hybrid DFT (HSE06) gives In5Te6 [C2/m] a density of states within about 0.4 eV of the Fermi energy of 0.233 states/eV per atom.
hybrid DFT (HSE06) predicts that the (101) surface of Rb2VF2Br4 [I4/mmm] (11.6 Å film) (remark: doubtful: the step to a band edge, which was taken from another method's bands, may not hold here) has an E_vac − E_VBM of 6.90 eV.
hybrid DFT (HSE06) predicts that vanadium-site Cr (Cr(V)) in MgV2P2O10 [C2/m] (1/6 substitution) (remark: doubtful) has a calculated widest DOS gap near the Fermi level E_F of 2.532 eV.
DFT (r2SCAN) predicts that a neutral vacant Co site (Va(Co)) in TlCoCl3 (thallium cobalt trichloride) [P63/mmc] (supercell of 30 atoms) has a total magnetic moment per cell of 17 Bohr magnetons and a largest atomic spin magnetic moment of 2.772 Bohr magnetons.
hybrid DFT (HSE06) gives Na-site Pb (Pb(Na)) (next to 3 As, 1 Li and 2 Na) in Cs2Na3LiAs2 [Pm] (1/12 substitution) a substitution energy E_sub of 0.96 eV.
In the lab, undoped SnO2 (tetragonal, P42/mnm) shows a band gap of 3.6 eV. hybrid DFT (HSE06) predicts that Sn-site Be (Be(Sn)) in pyrite-type stannic oxide [Pa-3] (1/16 substitution) (remark: doubtful) has a calculated widest DOS gap near the Fermi level E_F of 1.737 eV.
DFT (PBEsol) predicts that Zr3Cr2N5 [C2/m] has a longitudinal sound speed in the polycrystalline material of 7.954 km s⁻¹, a polycrystalline transverse sound velocity of 4.523 km s⁻¹ and a θ_D^el of 684.0 K.
MACE-MPA-0 (machine-learned potential) gives Mg-site In (In(Mg)) in MgSn2 [P-62m] (1/12 substitution) a substitution energy E_sub of 0.17 eV.
optB88-vdW predicts that Se-site Sb (Sb(Se)) (site 2 of 2) in NbSe2 (niobium(IV) selenide) [Cm] (1/24 substitution) (remark: doubtful: the cells may differ in a second way, such as a distortion that only some of them made, so their differences needn't come from the stated change) has a density of states within about 0.4 eV of the Fermi energy of 0.683 states/eV per atom.
DFT (r2SCAN) gives F-site O (O(F)) (site 1 of 3) in CuSiF6 (cupric hexafluorosilicate) [P-1] (16.7% O-doped) a total magnetic moment per cell of 2 Bohr magnetons and a largest atomic spin magnetic moment of 0.838 Bohr magnetons.
DFT (LDA) gives a neutral native Ga interstitial (Ga(i)) in Ga2Al3BAs6 [Cm] (supercell of 72 atoms) a total magnetic moment per cell of 1 Bohr magnetons and a largest atomic spin magnetic moment of 0.349 Bohr magnetons.
SevenNet-l3i5+D3(BJ) (machine-learned potential) gives Si2Sb2Te3S3 [P1] a compression modulus of 24 GPa.
r2SCAN+SOC gives ScZr2Au6 [C2/m] (remark: doubtful: it includes the strain energy of another functional's geometry) a heat of formation of -0.71 eV per atom.
DFT (PBEsol) predicts that Ni-site Pt (Pt(Ni)) in CdNiC2O6 [R-3] (1/7 substitution) has a total magnetic moment per cell of 12 Bohr magnetons and a largest atomic spin magnetic moment of 1.593 Bohr magnetons.
DFT (LDA) predicts that a neutral vacant P site (Va(P)) (next to 3 Al and 1 In) in InAl5P6 [C222] (supercell of 24 atoms) (remark: doubtful: the moment doesn't fit the electron count, so bands are partly filled on this k-mesh) has a total magnetic moment per cell of 0.774 Bohr magnetons and a largest atomic spin magnetic moment of 0.051 Bohr magnetons.
hybrid DFT (HSE06) gives Pd-site Cu (Cu(Pd)) in Mg2PdO4 [Cmmm] (1/4 substitution) a length of lattice vector a of 5.970 Å, a unit cell dimension b of 8.379 Å, a unit-cell edge length c of 2.980 Å, an average nearest-neighbor distance at the 6-coordinate dopant site of 1.928 Å and a relative variation of the volume per atom of -1.326 %.
r2SCAN+rVV10 predicts that the (10-10) Ti2Co3Si surface [P63/mmc] (slab thickness = 4.1 Å) (remark: doubtful: it includes the strain energy of another functional's geometry) has a surface energy per unit area of 3.11 J/m^2.
HSEsol gives PdSi15O32 [P1] a calculated widest DOS gap near the Fermi level E_F of 2.450 eV, a calculated E_LUMO − E_HOMO of 1.922 eV and a largest atomic spin magnetic moment of 0.766 Bohr magnetons.
r2SCAN+rVV10 gives the (001) Ni5Si surface [Pmmn] (slab thickness = 9.8 Å) a density of states within about 0.2 eV of the Fermi energy of 0.929 states/eV per atom, a spin polarization around the Fermi energy of -45.21 % and a largest atomic spin magnetic moment of 0.632 Bohr magnetons.
vdW-DF-C09 gives Pd4Se7S [P3m1] a density of states within about 0.4 eV of the Fermi energy of 0.396 states/eV per atom.
hybrid DFT (HSE06) gives the (110) Ti4Rh5Al surface [P4/mmm] (slab thickness = 4.1 Å) a calculated band gap E_g of 0.00 eV.
hybrid DFT (HSE06) gives Ga-site Re (Re(Ga)) in spinel zinc gallium oxide [Fd-3m] (6.25% Re-doped) a calculated widest DOS gap near the Fermi level E_F of 2.478 eV, a calculated E_LUMO − E_HOMO of 0.414 eV, a total magnetic moment per cell of 2 Bohr magnetons and a largest atomic spin magnetic moment of 1.270 Bohr magnetons.
r2SCAN+rVV10 gives the (001) surface of Ti2MoGe6 [C222] (20.1 Å film) a density of states within about 0.2 eV of the Fermi energy of 0.553 states/eV per atom.
DFT (r2SCAN) gives Sb6Se4S2Te3 [P-1] (remark: doubtful: it includes the strain energy of another functional's geometry) a heat of formation of -0.17 eV per atom.